PBEsol + Landauer transport gives Mn at the Σ11 (113) symmetric tilt boundary about [1-10] in fcc Rh (substituting for Rh, 1.19 solute atoms per nm²) (remark: the same calculation in r2SCAN missed its lab check on pure metals' clean boundaries; what a magnetic solute adds depends strongly on the functional; may not be converged) a solute-induced increase in specific grain boundary resistance of 0.028 fΩ m², an area-specific resistance of 0.229 fΩ m², a mean electron reflection probability of 35.0 % and a Landauer conductance per unit cross-sectional area of 1.526 ×10¹⁵ S/m².